DFT results

crystal	system	theory	remark	E_ads (negative for stable adsorption) [eV]
NEtMe2 adsorbed on α-cristobalite SiO2(101) with 4.9 single silanols per nm²	undissociated, 0.61 molecules/nm²	ωB97M-V//r2SCAN+rVV10	the same calculation in r2SCAN+rVV10 missed its lab check	-0.89